With PBEsol, we obtain for Au3Cu (space group Pm-3m) a resistivity at 300 K of 5 μΩ cm. Experiment gives it a resistivity of 3.7 μΩ cm (298 K, ordered, phonon part only).
With PBEsol, we obtain for InGaN2 (space group R3m) a lattice constant a of 3.347 Å, a lattice constant c of 16.53 Å, a density of 6.605 g/cm³, a mean distance to the nearest neighbour of 1.992 Å, a shortest distance from Ga to its first shell of neighbours of 1.922 Å and a longest distance from Ga to its first shell of neighbours of 2.023 Å.
Calculations on NaPCO (space group R3m) with PBEsol yield a lowest optical phonon at the zone centre (negative if imaginary) of 47.24 cm⁻¹, a mean electronic relative permittivity of 2.997, a long-wavelength refractive index (mean over directions) of 1.731 and a birefringence (extraordinary less ordinary index) of 0.340.
Calculations on NaSnSi (space group P4/nmm) with r²SCAN yield a resistivity times mean free path, ρλ (along c) of 211.8 10⁻¹⁶ Ω m².